| Crystal | Case | Functional | Minimum Ti–N bond length [Å] | d_max(Ti–N) [Å] | r(Ti_surf–P_ads) [Å] |
|---|---|---|---|---|---|
| bare TiN (100) substrate | surface Ti atom (bonded to 5 N, and to P of the adsorbate; 0.1 Å below the adsorbate-free surface's top heavy atom) beside intact adsorbed PH3, coverage 0.86 per nm² | r2SCAN+rVV10 | 2.08 | 2.14 | 2.63 |